Calculated properties

Compound	Symmetry	Theory	Remark	Result
InAu₂AsSe₄	No. 1	PET-OMat-S+D3(BJ) (machine-learned potential)	without LO-TO splitting	top zone-centre optical mode 233 cm^-1
Y3FeSb	Pm-3m	r2SCAN	-	density of states N(E) averaged over approximately EF ± 0.2 eV 1.002 states/eV per atom; Voigt–Reuss–Hill shear modulus 25.98 GPa; Young's modulus E in the Hill approximation 67.98 GPa; ν (Hill average) 0.308; longitudinal sound speed in the polycrystalline material 4.080 km s⁻¹; transverse elastic wave velocity in the polycrystal 2.148 km s⁻¹
CuC₂NH₂I	No. 2	r2SCAN+D3(BJ)	-	highest Γ-point phonon frequency of the simulation cell 3179 cm^-1
ordered AgAl₀.₅Ga₀.₅S₂	No. 82	RS-DDH+SOC	-	calculated band-gap energy 2.87 eV